LDA+SOC run on monoclinic Ba₃Zn₄Ga₂ in C2/m, #12 finished: average DOS within approximately ±0.4 eV of the Fermi level = 0.879 states/eV per atom